Computed values

## CaTi2O4 in Cmcm, substitutional Cr impurity at the Ca site (Cr_Ca), 1 out of 6
r2SCAN results
spin polarisation near the Fermi level: -6.66 %
net spin moment of the cell: 2.171 μB
largest spin moment on one atom: 2.886 μB

## ZrRhGa in P-62m, substitutional Sc impurity at the Zr site (Sc_Zr), doped with 16.7% scandium
PBEsol results
remark: doubtful: the cell's symmetry or starting geometry may have kept it from a lower structure
density of states within about 0.4 eV of the Fermi level: 0.623 states/eV per atom

## Ga4TeSeS2 in Pm
PET-OMat-S+D3(BJ) (machine-learned potential) results
lowest optical phonon at the zone centre (negative if imaginary): 54.68 cm⁻¹

## Na2InGaSe4 in I-4, (100)-oriented surface, 10.1-Å-thick slab
HSE06 results
computed band gap: 2.45 eV

## Fe5B2 in Cmmm, (100)-oriented surface, 7.2-Å-thick slab
PBEsol results
surface energy: 3.25 J/m²

## AgScO2 in C2/m
PBEsol+D3(BJ) results
volume: 13.2 Å³ per atom

## CdHgS2 in Pmc2_1, (010)-oriented surface, 14.3-Å-thick slab
r2SCAN results
electron affinity: 4.98 eV

## PtPd4 in I4/m, (110)-oriented surface, 4.3-Å-thick slab
HSE06 results
density of states within about 0.2 eV of the Fermi level: 0.894 states/eV per atom

## Ca2LaAl9 in C2/m, neutral vacancy on the Ca sublattice (V_Ca), 36 atoms/cell
r2SCAN results
mean outward shift of the defect site's first shell of neighbours: -0.023 Å
largest shift of a host atom: 0.153 Å

## ScCr6Ge6 in P6/mmm, (10-11)-oriented surface, 3.8-Å-thick slab
r2SCAN results
remark: doubtful: the cells may be in different spin or electronic states, so their differences needn't come from the stated change
density of states within about 0.2 eV of the Fermi level: 0.476 states/eV per atom

## TiIrGe in Pnma
LDA results
density of states within about 0.4 eV of the Fermi level: 0.692 states/eV per atom

## Ba2Cu3Se2O2 in I4/mmm, (100) surface, 4.0 Å film
vdW-DF2 results
remark: doubtful
density of states within about 0.2 eV of the Fermi level: 0.446 states/eV per atom